Computed values

* Br2 Se2 Zr1 [P-1, #2]: r2SCAN+D3(BJ) (remark: doubtful) electron effective mass 2.13 electron masses
* Rb5CuBi2 [R-3m]: r2SCAN meta-GGA electron effective mass 0.16 electron masses
* ordered Na0.5Li0.5S [I-4m2, #119]: HSE06 hybrid DFT electron effective mass 0.55 electron masses
* ScPS4 (scandium thiophosphate) [P-1, #2], two-dimensional structure, layer number N = 1: rVV10 electron effective mass 1.16 electron masses
* Mg1 S1 Se3 Te2 Zn5 [Pm, #6]: DFT (PBEsol) electron effective mass 0.12 electron masses
* strontium calcium ruthenium hydride (SrCaRuH6) [F-43m, #216]: WC electron effective mass 0.68 electron masses
* Cd1 Cl2 S1 Sn1 [Cmcm, #63]: rVV10 electron effective mass 0.44 electron masses
* NiCl2 (nickelous chloride) [P63mc, #186], two-dimensional structure, 3L: r2SCAN+rVV10 (remark: doubtful) electron effective mass 1.30 electron masses
* BaAl2O4 (barium aluminum oxide) [P21/m, #11]: mBJ (remark: doubtful) electron effective mass 2.06 electron masses
* Al1 As3 Sc4 Se3 [Pmm2, #25]: rMS-RPBEl electron effective mass 1.36 electron masses
* TiS3 (titanium trisulphide) [Cmcm, #63], two-dimensional structure, layer number N = 1: r2SCAN+D3(BJ) electron effective mass 0.62 electron masses
* As2 O1 Se2 [C2/m, #12]: HSE06+D3 electron effective mass 0.42 electron masses
* Ba2 Br2 C1 N2 [C2/m, #12]: HSE06 hybrid DFT electron effective mass 0.43 electron masses
* Al1 As2 B3 N1 P1 [Amm2, #38]: HSE06 hybrid DFT electron effective mass 0.32 electron masses
* Cu4 La3 O4 S2 Sb1 Se2 [I4mm, #107]: r2SCAN meta-GGA electron effective mass 0.67 electron masses
* ordered TiMnCoSn0.75Ge0.25 [P-43m, #215]: r2SCAN meta-GGA (remark: doubtful: the gap is so narrow that the bands may be inverted) electron effective mass 2.18 electron masses